HSE06 gives NbTl₂NaTe₄ (space group I-42m, #121) a computed bandgap energy of 1.52 eV.
r2SCAN gives scheelite-type TcKO₄ a computed bandgap energy of 3.72 eV.
r2SCAN predicts that BaTiB₂O₆ (space group R-3m, #166) has a computed bandgap energy of 2.60 eV.
r2SCAN+rVV10 predicts that MoHfAs₄ (space group Cm, #8) has a computed bandgap energy of 0.00 eV.
HSE06 predicts that KGeCl₃ (space group R-3, #148) has a computed bandgap energy of 4.61 eV.
r2SCAN+rVV10 gives BiLiO₂ (space group P2₁/m, #11) a computed bandgap energy of 1.46 eV.
HSE06 gives CaI₃SCN (space group Pmn2₁, #31) a computed bandgap energy of 1.74 eV.
HSE06 predicts that SnBrF (space group P2₁, #4) has a computed bandgap energy of 3.27 eV.